First-principles data

With r²SCAN, we obtain for the Si-terminated fluorite NiSi2(111) / about 10 Å of melt-quenched TiN / Si-terminated fluorite NiSi2(111) junction (lowest-energy one of 3 small samples, layers from the bottom up, close-packed rows in parallel, electrodes twinned) (remark: a learned potential made the glass) a mean Bader charge of the interlayer's Ti atoms of 1.74 e and a mean Bader charge of the interlayer's N atoms of -1.73 e.